Calculations on Fe3Te3O9(TeO3) [P21/c] with r2SCAN+U yield an average volume per atom of 13.5 Å3/atom.
Calculations on barium hafnium tantalum oxide (Ba3HfTa4O15) [Pc, #7] with r2SCAN+rVV10 yield an average volume per atom of 13.9 Å3/atom.
Calculations on Mg2Ga4Ge [I4/mmm] with r2SCAN+rVV10 yield an average volume per atom of 18.6 Å3/atom.
Calculations on BaAgSeF [P4/nmm] with DFT-r2SCAN yield an average volume per atom of 22.5 Å3/atom.
Calculations on Zn8In7GeP8S8 [R3m, #160] with B3LYP yield an average volume per atom of 23.9 Å3/atom.
With DFT-PBEsol, we obtain for Sc2InC [P63/mmc] an average volume per atom of 18.1 Å3/atom.
Calculations on Sr7YbCu16Si8Se32 [C2, #5] with DFT-r2SCAN yield an average volume per atom of 23.4 Å3/atom.
With optB86b-vdW, we obtain for HgSb4Te7 [P-3m1, #164] an average volume per atom of 31.7 Å3/atom.